| compound | case | theory | remark | result |
|---|---|---|---|---|
| amorphous HfO2 with 6.7 OH per nm² | tetraisopropoxohafnium adsorbed, 2.39 nm² cell, gas at 10 Pa | transition-state theory on rev-vdW-DF2//r2SCAN+rVV10 | not checked against measurements; one patch of a glass that a learned potential made | base-10 logarithm of the equilibrium fractional coverage of the intact adsorbate at 250 °C, without reactions 0.0 |
| 4H-SiC(0001), with one H on each top Si atom | methoxo(methyl)bis(methylcyclopentadienyl)hafnium adsorbed, 0.98 nm² cell, gas at 10 Pa | transition-state theory on ωB97M-V//r2SCAN+rVV10 | not checked against measurements; on the hexagonally stacked one of this polytype's two terraces | base-10 logarithm of the equilibrium fractional coverage of the intact adsorbate at 250 °C, without reactions -7.4 |
| bare Cu(111) slab | (cyclopentadienyl)tris(dimethylamido)hafnium adsorbed on a full inhibitor layer of butanoic acid (bound by nPrCOOH → C4H7O2* + ½ H2; 6.1 per nm²), less one molecule per cell,, supercell area 1.48 nm², p_gas = 10 Pa | transition-state theory on optB88-vdW//r2SCAN+rVV10 | not checked against measurements; with estimated vibrations | base-10 logarithm of the equilibrium fractional coverage of the intact adsorbate at 250 °C, without reactions -8.1 |
| bare TiN(100) | MoCl5 adsorbed on a full inhibitor layer of benzaldehyde (bound by benzaldehyde → benzaldehyde*; 2.2 per nm²), 1.78 nm² cell, gas at 10 Pa | transition-state theory on rev-vdW-DF2//r2SCAN+rVV10 | not checked against measurements; with estimated vibrations | base-10 logarithm of the equilibrium fractional coverage of the intact adsorbate at 400 °C, without reactions 0.0 |
| amorphous SiO2 with 4.1 OH/nm² | dicarbonyl(methylcyclopentadienyl)(nitrosyl)molybdenum adsorbed on a full inhibitor layer of acetic acid (bound by AcOH + OH* → C2H3O2* + H2O; 3.4 per nm²), supercell area 1.45 nm², p_gas = 10 Pa | transition-state theory on optB88-vdW//r2SCAN+rVV10 | not checked against measurements; one patch of a glass that a learned potential made; the slab has a lower form; with estimated vibrations | base-10 logarithm of the equilibrium fractional coverage of the intact adsorbate at 250 °C, without reactions -5.6 |
| TiC (100), bare | tetrakis(dimethylamido)hafnium adsorbed on a full inhibitor layer of butanethiol (bound by BuSH → C4H9S* + H*; 2.5 per nm²), supercell area 1.21 nm², p_gas = 10 Pa | transition-state theory on optB88-vdW//r2SCAN+rVV10 | not checked against measurements; with estimated vibrations | base-10 logarithm of the equilibrium fractional coverage of the intact adsorbate at 250 °C, without reactions -4.6 |
| bare Pt(111) slab | tetrakis(dimethylamido)hafnium adsorbed on a full inhibitor layer of butanal (bound by butanal → C4H7O* + ½ H2; 5.4 per nm²), supercell area 1.67 nm², p_gas = 10 Pa | transition-state theory on optB88-vdW//r2SCAN+rVV10 | not checked against measurements; the reference layer relaxed to a lower form; with estimated vibrations | base-10 logarithm of the equilibrium fractional coverage of the intact adsorbate at 250 °C, without reactions -8.3 |
| amorphous TiO2 with 4.1 OH/nm² | TiCl4 adsorbed on a full inhibitor layer of acetylacetone (enol) (bound by Hacac + OH* → C5H7O2* + H2O; 2.0 per nm²), supercell area 1.46 nm², p_gas = 10 Pa | transition-state theory on r2SCAN+rVV10 | not checked against measurements; one patch of a glass that a learned potential made; with estimated vibrations | base-10 logarithm of the equilibrium fractional coverage of the intact adsorbate at 250 °C, without reactions -2.0 |
| bare Ru(0001) slab | tetrakis(dimethylamido)hafnium adsorbed on a full inhibitor layer of 1,3-diisopropylimidazol-2-ylidene (bound by IiPr → C9H15N2* + ½ H2; 1.9 per nm²), less one molecule per cell,, supercell area 1.57 nm², p_gas = 10 Pa | transition-state theory on rev-vdW-DF2//r2SCAN+rVV10 | not checked against measurements; it binds more strongly between the inhibitors; rates may be too high at low temperature; with estimated vibrations | base-10 logarithm of the equilibrium fractional coverage of the intact adsorbate at 250 °C, without reactions -6.8 |
| wurtzite-type CoO(0001) surface with a bridging OH coverage of 5.7 nm⁻² (model of the native oxide of Co) | bis(cyclopentadienyl)dimethylhafnium adsorbed, supercell area 1.40 nm², p_gas = 10 Pa | transition-state theory on rev-vdW-DF2//r2SCAN+rVV10 | not checked against measurements; this method nearly closes the oxide's gap | base-10 logarithm of the equilibrium fractional coverage of the intact adsorbate at 250 °C, without reactions -8.4 |
| amorphous Al2O3 with 7.2 OH/nm² | MoCl5 adsorbed on a full inhibitor layer of octylphosphonic acid (bound by OctPO3H2 → OctPO3H2*; 4.5 per nm²), less one molecule per cell,, supercell area 1.11 nm², p_gas = 10 Pa | transition-state theory on r2SCAN+rVV10 | not checked against measurements; one patch of a glass that a learned potential made; the reference layer relaxed to a lower form; the slab has a lower form; with estimated vibrations | base-10 logarithm of the equilibrium fractional coverage of the intact adsorbate at 400 °C, without reactions -5.6 |
| amorphous WO3 with 4.1 OH/nm² (model of the native oxide on W) | bis(ethylbenzene)molybdenum adsorbed, supercell area 1.46 nm², p_gas = 10 Pa | transition-state theory on optB88-vdW//r2SCAN+rVV10 | not checked against measurements; an electron probably moves on adsorption; one patch of a glass that a learned potential made; the adsorbed molecule is an ion | base-10 logarithm of the equilibrium fractional coverage of the intact adsorbate at 250 °C, without reactions 0.0 |
| bare Mo(110) slab | Mo(CO)6 adsorbed on a full inhibitor layer of butyltrihydroxysilane (bound by Si(nBu)(OH)3 → SiC4H11O3* + ½ H2; 5.2 per nm²), supercell area 1.54 nm², p_gas = 10 Pa | transition-state theory on optB88-vdW//r2SCAN+rVV10 | not checked against measurements; the reference layer relaxed to a lower form; with estimated vibrations | base-10 logarithm of the equilibrium fractional coverage of the intact adsorbate at 250 °C, without reactions -8.2 |
| bare C54-TiSi2(001) | MoO2Cl2 adsorbed on a full inhibitor layer of bis(dimethylamino)dimethylsilane (bound by SiMe2(NMe2)2 → SiC4H12N* + C2H6N*; 1.3 per nm²), less one molecule per cell,, 1.57 nm² cell, gas at 10 Pa | transition-state theory on r2SCAN+rVV10 | not checked against measurements; the slab has a lower form; with estimated vibrations | base-10 logarithm of the equilibrium fractional coverage of the intact adsorbate at 400 °C, without reactions 0.0 |
| a-MoO3 surface (4.1 OH nm⁻²) representing the native oxide of molybdenum | bis(ethylcyclopentadienyl)ruthenium adsorbed on a full inhibitor layer of butylphosphonic acid (bound by BuPO3H2 + OH* → PC4H10O3* + H2O; 3.4 per nm²), less one molecule per cell,, supercell area 1.46 nm², p_gas = 10 Pa | transition-state theory on optB88-vdW//r2SCAN+rVV10 | not checked against measurements; may be too low, as electrons probably enter the slab's coarsely sampled conduction band; one patch of a glass that a learned potential made; the reference layer relaxed to a lower form; with estimated vibrations | base-10 logarithm of the equilibrium fractional coverage of the intact adsorbate at 250 °C, without reactions -1.9 |
| hydroxylated monoclinic ZrO2(-111) with 4.5 bridging OH nm⁻² | tris(acetylacetonato)ruthenium adsorbed, supercell area 1.33 nm², p_gas = 10 Pa | transition-state theory on optB88-vdW//r2SCAN+rVV10 | not checked against measurements; a lower, reacted state exists | base-10 logarithm of the equilibrium fractional coverage of the intact adsorbate at 250 °C, without reactions -3.3 |